According to rev-vdW-DF2, outward hopping of atomic B at the Mo(110) facet (1.8 B atoms/nm², from its most stable site up to 2.15 Å deep to that on the surface) (remark: not checked against measurements) has an overall electronic energy barrier (w/o ZPVE) of 0.44 eV, a zero-point energy correction to the barrier of -0.05 eV and an attempt frequency at 300 °C of 1e+13 s⁻¹.
At the HSE06-D3(BJ)//r²SCAN+rVV10 level, the reaction Ge2H6(g) → GeH3* + GeH3* (dissociative adsorption; GeH3 goes to the Si atom and GeH3 to the Ge atom) at two bonded surface atoms (bare Si and bare Ge) on hydrogen-passivated silicon (110) surface outside the reaction site (1.25 nm² cell) (remark: not checked against measurements; other bonds change too; the product isn't quite the equation's) shows an E$_{rxn}$ (product vs. separated reactants) of -1.10 eV.